Calculated properties

HgCd(CO3)2 (C2/c) by r2SCAN -> Hg 5d orbital occupancy per atom 9.9, Hg 5d-band center vs. VBM (occupied states) -4.86 eV, Cd 4d orbital occupancy per atom 10, Cd 4d-band center vs. VBM (occupied states) -6.63 eV, C 2p orbital occupancy per atom 1.4, C 2p-band center vs. VBM (occupied states) -6.40 eV